Calculated properties

| Formula | Functional | Remark | Static relative permittivity εr |
|---|---|---|---|
| AsTeSe glass (atomic ratio As:Te:Se = 33:30:37) | r²SCAN | a learned potential made the glass | 20.7 |
| Ta18Nb6.9La5.1O70 glass | r²SCAN | a learned potential made the glass | 19.3 |